First-principles data

r²SCAN+rVV10 predicts that ordered AuAl0.5Ga0.5S2 in I-4, #82 has an average electron effective mass of 0.14 m_0.
HSE12 predicts that Ba2HfO4 in Pbam, #55 has an average electron effective mass of 0.55 m_0.